## amorphous SiO₂ with 4.1 OH/nm², reaction Mo(CO)6 → Mo(CO)5* + CO at a full inhibitor layer of butyltrihydroxysilane (bound by Si(nBu)(OH)3 + H* → SiC4H11O2* + H2O; 2.8 per nm²), at a gas pressure of 10 Pa, in a 1.45 nm² simulation cell
transition-state theory on optB88-vdW//r2SCAN+rVV10 results
remark: not checked against measurements; from a constrained structure, not a true saddle; one patch of a glass that a learned potential made; the slab has a lower form; with estimated vibrations
log10 of the rate constant of the reaction from the adsorbed state in s⁻¹ (250 °C): -5.7

## bare W(110), reaction WCl5 → WCl4* + Cl* at a full inhibitor layer of bis(dimethylamino)dimethylsilane (bound by SiMe2(NMe2)2 → SiC4H12N* + C2H6N*; 1.3 per nm²), less one molecule per cell,, 1.48 nm² cell, gas at 10 Pa
transition-state theory on rev-vdW-DF2//r2SCAN+rVV10 results
remark: not checked against measurements; from a constrained structure, not a true saddle; with estimated vibrations
log10 of the rate constant of the reaction from the adsorbed state in s⁻¹ (400 °C): 13.0
log10 of the reaction probability per collision (400 °C): 0.0

## amorphous HfO₂ with 6.7 OH/nm², reaction [I]* + HfCp(NMe2)3 → NMe2* + [I]Hf(C5H5)(NMe2)2 (HfCp(NMe2)3 = (cyclopentadienyl)tris(dimethylamido)hafnium) at a full inhibitor layer of iodoethane (bound by EtI → C2H5* + I*; 1.7 per nm²), at a gas pressure of 10 Pa, in a 1.19 nm² simulation cell
transition-state theory on rev-vdW-DF2//r2SCAN+rVV10 results
remark: not checked against measurements; from a constrained structure, not a true saddle; one patch of a glass that a learned potential made; with estimated vibrations
log10 of the rate constant of the reaction from the adsorbed state in s⁻¹ (250 °C): -4.1

## amorphous Si₃N₄ film surface with NH₂ and NH site densities of 4.3 and 4.3 nm⁻², respectively, reaction Ru(chd)(CO)3 → Ru(chd)(CO)2* + CO (Ru(chd)(CO)3 = tricarbonyl(1,3-cyclohexadiene)ruthenium) at a full inhibitor layer of acetylacetone (enol) (bound by Hacac + NH2* → C5H7O2* + NH3; 3.4 per nm²), at a gas pressure of 10 Pa, in a 1.16 nm² simulation cell
transition-state theory on optB88-vdW//r2SCAN+rVV10 results
remark: not checked against measurements; from a constrained structure, not a true saddle; its edge-sharing tetrahedra may be unusually reactive; one patch of a glass that a learned potential made; the slab has a lower form; with estimated vibrations
log10 of the rate constant of the reaction from the adsorbed state in s⁻¹ (250 °C): -40.5

## amorphous Al₂O₃ with 7.2 OH/nm², reaction MoCl5 → MoCl4* + Cl* at a full inhibitor layer of hexafluoroacetylacetone (enol) (bound by Hhfac + OH* → C5HO2F6* + H2O; 2.7 per nm²), less one molecule per cell,, at a gas pressure of 10 Pa, in a 1.11 nm² simulation cell
transition-state theory on HSE06-D3(BJ)//r2SCAN+rVV10 results
remark: not checked against measurements; one patch of a glass that a learned potential made; the slab has a lower form; with estimated vibrations
log10 of the rate constant of the reaction from the adsorbed state in s⁻¹ (400 °C): 7.2

## clean (0001) surface of ruthenium, reaction [C6H17N2Si]* + HfI4 → I* + [C6H17N2Si]HfI3* at a full inhibitor layer of bis(dimethylamino)dimethylsilane (bound by SiMe2(NMe2)2 → SiC6H17N2* + ½ H2; 1.9 per nm²), at a gas pressure of 10 Pa, in a 1.57 nm² simulation cell
transition-state theory on optB88-vdW//r2SCAN+rVV10 results
remark: not checked against measurements; a higher saddle may lie on the way; an unconfirmed saddle; with estimated vibrations
log10 of the rate constant of the reaction from the adsorbed state in s⁻¹ (250 °C): 7.0

## bare TiN(100) surface, reaction [C6H3N3]H* + RuO4 → [C6H3N3]ORuO2(OH)* at a full inhibitor layer of benzotriazole (bound by benzotriazole → C6H4N3* + ½ H2; 5.0 per nm²), less one molecule per cell,, at a gas pressure of 10 Pa, in a 1.78 nm² simulation cell
transition-state theory on optB88-vdW//r2SCAN+rVV10 results
remark: not checked against measurements; the adsorbed precursor is ionized, so this holds only at about one per cell; with estimated vibrations
log10 of the rate constant of the reaction from the adsorbed state in s⁻¹ (250 °C): 2.4